[r²SCAN+rVV10] NbWS4 (P2/m) (remark: doubtful: the cell and its end members may not have kept one structure): mixing enthalpy with respect to P-3m1 NbS2 and P-3m1 WS2 = 1.643 meV/atom